DFT results

Measurements on CoFe2O4 (Fd-3m) find a saturation magnetisation of 0.5 T (inverse spinel, 290 K, saturation flux density). According to r²SCAN+U, cubic spinel CoFe₂O₄ has a maximum on-site magnetic moment of 4.00 μ_B, a saturation magnetic polarisation Js of 1.08 T and an E(lowest non-FM order) − E(FM) of -93 meV per magnetic atom.